1. a-In–Ga–Zn–O with cation ratio In:Ga:Zn = 1:1:4, In atom (bonded to 6 O; 3.54 Å from the defect) at interstitial H (charge -1; as H on metal; nearest metals Zn at 1.6 Å, Zn at 1.7 Å, Zn at 2.9 Å, Ga at 3.2 Å and In at 3.5 Å): LAK on r²SCAN geometries (remark: such values missed their lab check, which had only other elements; a learned potential made the glass; usually not the lowest form at this charge; includes a lasting rearrangement of the glass) quadrupole coupling C_Q of ¹¹⁵In -117 MHz
2. aqueous cleavage of the Si-N bond of Si(OH)3-NHSiH3 (a cluster model of silicon nitride) by NH2OH (by its O), plus 3 explicit H2O, etchant conc. 1 M, proceeding associatively: ωB97M-V/SMD//B3LYP-D4 (remark: this method missed its lab check; ωB97M-V's Si-N barriers are far below those from measured etch rates) gas-phase electronic part of the Gibbs energy barrier at 25 °C 25.7 kJ/mol, continuum solvation part of the Gibbs energy barrier at 25 °C -17.0 kJ/mol, zero-point part of the Gibbs energy barrier at 25 °C 15.4 kJ/mol, thermal enthalpy part of the Gibbs energy barrier at 25 °C -3.8 kJ/mol, entropic (-TΔS) part of the Gibbs energy barrier at 25 °C 60.7 kJ/mol
3. L12 Al3Sc (space group Pm-3m), Ga on Sc's site: PBEsol (remark: not checked against measurements) change in formation energy at a hydrostatic volume change of -1.5% 20 meV, change in formation energy at a hydrostatic volume change of +1.5% -21 meV, change in formation energy at -2% biaxial strain in the (001) plane 28 meV, change in formation energy at +2% biaxial strain in the (001) plane -52 meV, change in formation energy at -1% strain under uniaxial stress along [100] 7 meV, change in formation energy at +1% strain under uniaxial stress along [100] -10 meV
4. amorphous SiO2 with 4.1 OH per nm², reaction [C2H3O2]* + TiCl4 → Cl* + [C2H3O2]TiCl3 at a full inhibitor layer of acetic acid (bound by AcOH + OH* → C2H3O2* + H2O; 3.4 per nm²), less one molecule per cell,, 1.45 nm² cell, gas at 10 Pa: transition-state theory on optB88-vdW//r²SCAN+rVV10 (remark: not checked against measurements; an unconfirmed saddle; one patch of a glass that a learned potential made; the slab has a lower form; with estimated vibrations) log10 of the net rate per site in s⁻¹, ignoring competing reactions (150 °C) -5.7, log10 of the net rate per site in s⁻¹, ignoring competing reactions (250 °C) -4.6, log10 of the net rate per site in s⁻¹, ignoring competing reactions (350 °C) -3.8
5. gas-phase dissociative ionization e⁻ + SiPh(OMe)3 → SiPh(OMe)2 + OCH3⁺ (rearranged) + 2 e⁻: r²SCAN-D4//ωB97X-D3(BJ) (remark: not checked against measurements) thermochemical threshold energy at 0 K 12.33 eV
6. splitting of chemisorbed SiCl4 into adsorbed SiCl3 and a chlorine adatom on Si-terminated NiSi2(111): RPBE//rev-vdW-DF2 (remark: the reactant is unbound in this method, so this means little) activation barrier from the adsorbed reactant 1.05 eV
7. Al2O3/SiO2 on Si(001), Si atom (bonded to 1 H at 1.47 Å, 1 O at 1.65 Å and 2 Si at 2.33 to 2.36 Å; 0.5 Å into the Si from the Si/SiO2 interface at the channel's lower face) in a stack: HSE06 (remark: one small model of the interface) intrinsic-atomic-orbital (IAO) charge of Si (ground state) 0.68 e
8. Al-doped Σ3 (111)[1-10] symmetric tilt grain boundary in bcc Mo, site of lowest segregation energy, one solute atom per 0.69 nm²: r2SCAN shortest Al-Mo distance from the solute 2.80 Å, Bader charge of the Al solute 0.87 e, Voronoi volume of the Al solute 18.3 Å³
9. bilayer-stepped 4H-SiC(0001):H surface, reaction NH2(g) + H* → NH3(g) (abstraction by a radical) at a surface C atom at a step's edge, in-plane supercell area 2.62 nm²: transition-state theory on r²SCAN+rVV10 (remark: this method missed its lab check on barriers) log10 of the rate of crossing the barrier in s⁻¹ (from the gas at 1 Torr, per free site, 1100 °C) 3.5, log10 of the rate of crossing the barrier in s⁻¹ (from the gas at 1 Torr, per free site, 1350 °C) 3.6, log10 of the rate of crossing the barrier in s⁻¹ (from the gas at 1 Torr, per free site, 1600 °C) 3.7
10. Mg-Si co-doped wurtzite Al0.75Sc0.25N with 2.08% Mg and 2.08% Si on the cation sites, zero external stress, random alloy modelled by one Al34Sc12SiMgN48 SQS, no domain walls: PBEsol (remark: not checked against measurements) elastic constant C11 309 GPa, elastic constant C12 143 GPa, elastic constant C13 127 GPa, elastic constant C33 227 GPa, elastic constant C44 97 GPa
11. amorphous InGaZnO4 with a surface OH density of 6.9 nm⁻², In atom (in C10H14InO4; bonded to 4 O, and to 2 O of the surface) of the adsorbed product of the step O-H* + In(acac)3 → O-In(acac)2* + Hacac, surface coverage 0.86 nm⁻²: r²SCAN ΔSCF on r²SCAN+rVV10 geometries (remark: its lab check passed, but had no case like this; one small patch, and a learned potential made the glass; the surface is metastable, as it has a lower form; its calibration, in a metal, may not carry over; the product may have lower forms) core-level In 3d5/2 binding energy (from the vacuum level of the adsorbate-free surface, calibrated to one measured line) 449.50 eV
12. ruthenium monosilicide (space group No. 221), freestanding 0.62-nm-thick (110)-oriented thin film, 3 atomic layers thick, [1-10] transport direction, T = 300 K: r2SCAN (remark: not checked against measurements) ballistic conductance per width (Fermi level shifted by -0.2 eV) 6.96 G₀/nm, ballistic conductance per width (Fermi level shifted by -0.1 eV) 6.83 G₀/nm, ballistic conductance per width (Fermi level shifted by +0.1 eV) 6.39 G₀/nm, ballistic conductance per width (Fermi level shifted by +0.2 eV) 5.81 G₀/nm